Simulation summary

AlHf4N2Pb2 (P6_3/mmc)
functional: r2SCAN+rVV10
magnetic moment: 0.00 μB per atom

InNaNi2Te2 (P6_3/mmc)
functional: DFT-r2SCAN
magnetic moment: 0.00 μB per atom

titanite-type CaO5Si2
functional: DFT-r2SCAN
magnetic moment: 0.00 μB per atom

Au2N8Ti3Zr6 (P6_3/mmc)
functional: DFT-r2SCAN
magnetic moment: 0.00 μB per atom

AsCo2NU (Cmcm)
functional: DFT-r2SCAN
magnetic moment: 0.00 μB per atom

Ni2O7Y2 (Fd-3m)
functional: r2SCAN+U+rVV10
magnetic moment: 0.00 μB per atom

Co8Ge (C2/m)
functional: DFT-r2SCAN
magnetic moment: 1.57 μB per atom

KS2Tb (R-3m)
functional: B3LYP
remark: 4f moments left out
magnetic moment: 0.00 μB per atom

InNb6Se5Te3 (P-6)
functional: DFT-r2SCAN
magnetic moment: 0.00 μB per atom

ScMgPd2 (Fm-3m)
functional: DFT-r2SCAN
magnetic moment: 0.00 μB per atom

Pb3Pd5 (P2/c)
functional: DFT-r2SCAN
magnetic moment: 0.00 μB per atom

ThGeO4 (I41/amd)
functional: HSEsol
magnetic moment: 0.00 μB per atom

ScTe4Tl2Y (R-3m)
functional: r2SCAN+rVV10
magnetic moment: 0.00 μB per atom

Pd2RuSc6 (P-62m)
functional: DFT-r2SCAN
magnetic moment: 0.00 μB per atom

CoFe5Sc2Ti (P-3m1)
functional: DFT-r2SCAN
magnetic moment: 1.11 μB per atom

CsTa3SnSb4 (P6/mmm)
functional: r2SCAN+rVV10
magnetic moment: 0.00 μB per atom

Ru2Sm2Sn (C2/c)
functional: DFT-r2SCAN
remark: 4f moments left out
magnetic moment: 0.00 μB per atom

LaCu3Ti4O12 (Immm)
functional: DFT-HSE06
magnetic moment: 0.10 μB per atom

MgMnMo3O8 (P6_3mc)
functional: r2SCAN+U
magnetic moment: 0.00 μB per atom

Mn(SO4)(SeO3) (P-3)
functional: r2SCAN+rVV10
magnetic moment: 0.00 μB per atom

O3PbTc (R-3c)
functional: DFT-r2SCAN
magnetic moment: 0.00 μB per atom

CsCuLiNaTe2 (P-4m2)
functional: HSE06+D3
magnetic moment: 0.00 μB per atom

MnNi15O16 (P-1)
functional: r2SCAN+U
magnetic moment: 0.00 μB per atom

KNa2Ge3S6 (P-1)
functional: DFT-HSE06
magnetic moment: 0.00 μB per atom

Cu6GeMoS8 (F-43m)
functional: DFT-r2SCAN
magnetic moment: 0.00 μB per atom

As2MnO6 (P-31m)
functional: r2SCAN+U
magnetic moment: 0.00 μB per atom

CuPt2O3 (Cccm)
functional: DFT-r2SCAN
magnetic moment: 0.00 μB per atom

Al3InP4 (Pmn2_1)
functional: DFT-r2SCAN
magnetic moment: 0.00 μB per atom

Ag8Cu8Al15TcS32 (P-4)
functional: DFT-r2SCAN
magnetic moment: 0.00 μB per atom

I2TeZr2 (R3m)
functional: rev-vdW-DF2
magnetic moment: 0.00 μB per atom

AlLaMgN4Si (I-4)
functional: DFT-r2SCAN
magnetic moment: 0.00 μB per atom

Ti5AlSb3 (Pnma)
functional: DFT-r2SCAN
magnetic moment: 0.00 μB per atom